DFT results

GeIr₂SiZr (space group I4mm), uniaxial strain ε = -1.5% along [001]; SOGGA11; volume 16.3 Å³/atom
Sr-Cd-Bi compound SrCd₅Bi₄ (space group P3̄m1), uniaxial strain ε = +0.5% along [112̄0]; DFT (PBEsol); volume 30.0 Å³/atom
Hf-Mn-Ir-Sn compound HfMnIrSn (space group F4̄3m); SCAN; volume 15.8 Å³/atom
Nb-W-Pt-Cu compound NbWPtCu (space group Pmm2), at a pressure of 16 GPa; r2SCAN+D3(BJ)-ATM; volume 14.1 Å³/atom
Al8As3Sb5 (space group R3m), at 4 GPa; PET-MAD-S 1.6 (machine-learned potential); volume 25.3 Å³/atom
ordered Mg₀.₅Zn₀.₅S (space group P3m1); HSEsol; volume 20.8 Å³/atom
magnesium zirconium nitride MgZrN₂ (space group P3m1); HSE06 hybrid DFT; volume 12.6 Å³/atom
Pt-Au-Ag compound PtAuAg₂ (space group R3̄m), uniaxial strain ε = -2.4% along [0001]; r2SCAN meta-GGA; volume 16.5 Å³/atom